compound	symmetry	theory	shear modulus [GPa]	Young's modulus [GPa]
Sr₂Ca₂Mg	I4/mmm	r2SCAN+rVV10	7	19
stannite-type Cu₂ZnSnSe₄	-	DFT (PBEsol)	25	67
MgScAlO4	R3m	r2SCAN+rVV10	81	211
Fe₆Ga₂Al	C2/m	r2SCAN meta-GGA	57	153
Ba₄CaZr₅O₁₅	P4/mmm	r2SCAN meta-GGA	92	232
Ti₃Zn₃O	Fd-3m	DFT (PBEsol)	94	233
Nb₅C₂	C2/c	r2SCAN meta-GGA	76	206
Sc₅Bi₄Te	I4/m	r2SCAN+rVV10	39	99
Sc₃CuGa₂	P-3m1	r2SCAN meta-GGA	44	113
AgMg₈Al₁₅O₃₂	R-3m	r2SCAN meta-GGA	102	260
Ti₃Zn₃N	Fd-3m	r2SCAN+rVV10	103	254
Ag₂HgGeSeS₃	Pc	r2SCAN+rVV10	12	34
MgCd3S4	P-43m	r2SCAN+rVV10	17	47
Cd₅Se₄S	Cmc2₁	r2SCAN+rVV10	14	40
AlC₃NS₂Cl₅	P-1	r2SCAN+rVV10	5	13
GdTe₃	Cmcm	r2SCAN+rVV10	25	64